First-principles data

DFT-r2SCAN predicts that hexagonal Al3NiY3Zn2 [P-62m, No. 189] (uniaxial strain ∥ [0001]: -1%) has a mean transverse strain of 0.476 %.
rev-vdW-DF2 predicts that trigonal S3Se5Ti3V [P3m1, No. 156] (uniaxial strain ∥ [1-100]: +3%) has a mean transverse strain of -0.749 %.
DFT-r2SCAN gives trigonal Hg5S2Te4Zn [P3m1, No. 156] (uniaxial strain ∥ [1-100]: +2%) a mean transverse strain of -0.680 %.
DFT-HSE06 gives hexagonal Mg2O5Sc2 [P63/mmc, No. 194] (uniaxial strain ∥ [1-100]: -3%) a mean transverse strain of 1.079 %.
HSE06+D3 predicts that trigonal antimony(III) telluride [P-3m1, No. 164] (uniaxial strain ∥ [1-100]: +3%) has a mean transverse strain of -0.766 %.
DFT-r2SCAN predicts that tetragonal GaMg4Sn5 [P4/mmm, No. 123] (uniaxial strain ∥ [110]: +1%) has a mean transverse strain of -0.407 %.
DFT-HSE06 gives rhombohedral AlLaS3 [R-3c, No. 167] (uniaxial strain ∥ [1-100]: -1.5%) a mean transverse strain of 0.779 %.
DFT-r2SCAN gives TaNbCN [R-3m] (+2.4% uniaxial strain along [0001]) a mean transverse strain of -0.621 %.
r2SCAN+D3(BJ) gives hexagonal nickel disulfide [P63mc, No. 186] (uniaxial strain ∥ [11-20]: -1.2%) a mean transverse strain of 0.406 %.
DFT-r2SCAN predicts that Cr8Al [I4/mmm] (+1% uniaxial strain along [001]) has a mean transverse strain of -0.225 %.
DFT-PBEsol predicts that hexagonal lanthana [P-3m1, No. 164] (uniaxial strain ∥ [11-20]: +1%) has a mean transverse strain of -0.414 %.
r2SCAN+D3(BJ) gives trigonal S2Se4TiW2 [P3m1, No. 156] (uniaxial strain ∥ [11-20]: -2.4%) a mean transverse strain of 0.426 %.
DFT-r2SCAN predicts that hexagonal Ge2RuSn3Y3 [P-62m, No. 189] (uniaxial strain ∥ [1-100]: -0.75%) has a mean transverse strain of 0.602 %.
DFT-r2SCAN gives Au6In5Bi [R32] (+1.5% uniaxial strain along [1-100]) a mean transverse strain of -0.635 %.
DFT-r2SCAN predicts that LaScAl2O6 [P-3m1] (+0.5% uniaxial strain along [11-20]) has a mean transverse strain of -0.182 %.
HSE06+D3 predicts that rhombohedral ordered GaTe0.5S0.5 [R3m, No. 160] (uniaxial strain ∥ [1-100]: -2%) has a mean transverse strain of 0.456 %.
DFT-r2SCAN predicts that Ti2S3 [R-3] (+1.5% uniaxial strain along [11-20]) has a mean transverse strain of -0.307 %.
DFT-r2SCAN gives D019 Ti3In [P63/mmc] (+1% uniaxial strain along [1-100]) a mean transverse strain of -0.309 %.
DFT-HSE06 predicts that tetragonal Cu2O2Sr [I41/amd, No. 141] (uniaxial strain ∥ [110]: +0.75%) has a mean transverse strain of -0.304 %.
DFT-r2SCAN predicts that tetragonal Cu2LuO4 [I41/a, No. 88] (uniaxial strain ∥ [001]: -1%) has a mean transverse strain of 0.334 %.
DFT-r2SCAN gives In3Ga3P5As [P3m1] (-2% uniaxial strain along [1-100]) a mean transverse strain of 0.501 %.
DFT-r2SCAN predicts that In2Ga3P4Sb [R3m] (-3% uniaxial strain along [11-20]) has a mean transverse strain of 0.778 %.
DFT-r2SCAN gives hexagonal chromium mononitride [P63/mmc, No. 194] (uniaxial strain ∥ [1-100]: -1%) a mean transverse strain of 0.209 %.
DFT-r2SCAN predicts that tetragonal O4Sn2Ti [P42/mbc, No. 135] (uniaxial strain ∥ [110]: -3%) has a mean transverse strain of 0.624 %.
DFT-r2SCAN gives tetragonal Ca3Pt4Y [I4/mmm, No. 139] (uniaxial strain ∥ [001]: +1.5%) a mean transverse strain of -0.465 %.
DFT-r2SCAN gives trigonal GaNi4SbZr2 [P-3m1, No. 164] (uniaxial strain ∥ [1-100]: +2%) a mean transverse strain of -0.624 %.
DFT-r2SCAN gives rhombohedral CuLaO3 (uniaxial strain ∥ [11-20]: +2%) a mean transverse strain of -0.689 %.
DFT-r2SCAN gives hexagonal titanium [P6/mmm, No. 191] (uniaxial strain ∥ [0001]: -0.5%) a mean transverse strain of 0.087 %.
DFT-HSE06 gives tetragonal Al4GaN2P3 [I-4m2, No. 119] (uniaxial strain ∥ [001]: -0.5%) a mean transverse strain of 0.162 %.
DFT-r2SCAN gives rhombohedral Hf2N3Zr2 [R3m, No. 160] (uniaxial strain ∥ [0001]: +1.6%) a mean transverse strain of -0.373 %.
DFT-r2SCAN gives tetragonal AuCuPd6 [P4/mmm, No. 123] (uniaxial strain ∥ [001]: +1.2%) a mean transverse strain of -0.482 %.
DFT-r2SCAN predicts that rhombohedral BiLaSbY [R3m, No. 160] (uniaxial strain ∥ [11-20]: -1%) has a mean transverse strain of 0.297 %.